Calculated properties

Task: estimate the rev-vdW-DF2 result for a two-quintuple-layer α-In<sub>2</sub>Se<sub>3</sub> slab (tetrahedral sides away from the van der Waals gap) during interlayer slip from AbBcA-BaCcB to AbBcA-CbAaC (-2% in-plane biaxial strain, sites labeled bottom to top, uppercase for anions and lowercase for cations) (remark: not checked against measurements; a layer's own planes slip at some shifts, so it may keep its form only by symmetry; sensitive to the choice of valence shells; a change to the β form may be easier than sliding).
Answer: sliding energy barrier 20.85 meV per unit cell and sliding barrier per area ΔE/A 1.523 meV Å⁻²